- CdHgZnS3 [P3m1], neutral F interstitial, 24-atom cell: DFT (r2SCAN) maximum atomic displacement in the host lattice 0.125 Å
- zinc-blende ZnS [F-43m], arsenic-on-zinc substitution, 1 out of 27: DFT (r2SCAN) cell spin magnetic moment 1 μB, largest local magnetic moment (spin contribution) 0.378 μB
- HfZrS4 [C2/m]: HSE06+D3 calculated band gap 1.86 eV
- monoclinic Na2NiPbO4 (sodium nickel lead oxide) [P2/m], fluorine-on-oxygen substitution (next to 3 Na, 2 Ni and 1 Pb), dopant: F, 12.5%: mBJ (remark: doubtful: the moment doesn't fit the electron count, so bands are partly filled on this k-mesh) cell spin magnetic moment 3.952 μB, largest local magnetic moment (spin contribution) 1.804 μB
- BaPdCuGa2 [P4/nmm]: DFT (PBEsol) average DOS within approximately ±0.2 eV of the Fermi level 0.535 states/eV per atom
- rhombohedral Sc2TeSe [R-3m], neutral native tellurium interstitial, 28-atom host supercell, chemical potentials taken from the elemental phases: MS1 (remark: doubtful: it includes the strain energy of another functional's geometry) defect formation energy 3.57 eV
- monoclinic CuCdAlS3 (copper cadmium aluminum sulfide) [Cm], (010) surface, 3.8 Å thick film: hybrid DFT (HSE06) calculated minimum vertical band gap 2.978 eV
- HgGeO3 [R-3c]: MACE-MPA-0 (machine-learned potential) enthalpy of formation -1.07 eV/atom
- Ga5Ge [Cmmm], (010) surface, 17.9 Å film: DFT (PBEsol) average DOS within approximately ±0.2 eV of the Fermi level 0.408 states/eV per atom
- tetragonal Zr-Co-Pt compound ZrCoPt2 [I4/mmm]: PBEsol+DMFT max. long-lived d moment (PM state) 1.207 μB, largest unscreened (instantaneous) d-shell local moment 1.706 μB
- monoclinic Ba3Sr3Sn2PbGe3 [C2]: r2SCAN+rVV10+SOC calculated band gap 0.00 eV
- tetragonal Ga2Te3 (gallium sesquitelluride) [I41md], titanium-on-gallium substitution, 1 out of 12: GW (G₀W₀@r2SCAN) (remark: doubtful) calculated width of the largest electronic gap close to EF 0.943 eV, calculated HOMO-LUMO gap 0.943 eV [experiment: undoped Ga2Te3 (F-43m): band gap = 1.1 eV (298 K)]
- trigonal Zr2N2S [P-3m1], (11-20) surface, 7.2 Å thick film: HLE17 valence band maximum below the vacuum level 5.45 eV
- orthorhombic Nb-Ru-Pd compound Nb2RuPd5 [Pbam], neutral oxygen at an interstitial site, cell size N_atoms = 32: r2SCAN+D3(BJ)-ATM average DOS within approximately ±0.4 eV of the Fermi level 0.451 states/eV per atom
- monoclinic La-Ir-Rh compound La4Ir2Rh [C2/m]: DFT (PBEsol) minimum optical phonon frequency ω_min at the Γ point (imaginary modes negative) 51.14 cm^-1
- rhombohedral SrHfP2 (strontium hafnium phosphide) [R3m]: DFT (r2SCAN) atomic volume 23.0 Å³ per atom